Computed values

formula, space group, case, functional, remark, result
Pt2Te3, R-3m, (0001) surface, r2SCAN+D4, -, surface energy γ 0.22 J/m2
Ca7Ge9O24, P1, -, DFT (r2SCAN), -, volume 12.2 Å3/atom
Ni7Pt4Zn2In3N2, P4/mmm, "(114) surface, no spin", DFT (r2SCAN), -, E_vac − E_F 4.88 eV
S₂SbSr₂, P4/nmm, (001) facet, r2SCAN+rVV10, perhaps lowered by a distortion, surface energy γ 0.18 J/m2